{"formula": "gaseous InHF2", "xc": "RPBE//r²SCAN+rVV10", "remark": "only r2SCAN+rVV10 has a lab check's verdict", "dimerization energy per dimer, negative if bound [eV]": -1.51}
{"formula": "gaseous GaF2Br", "xc": "r²SCAN+rVV10", "dimerization energy per dimer, negative if bound [eV]": -1.82}
{"formula": "gaseous AlFI2", "xc": "ωB97M-V//r²SCAN+rVV10", "remark": "only r2SCAN+rVV10 has a lab check's verdict", "dimerization energy per dimer, negative if bound [eV]": -1.88}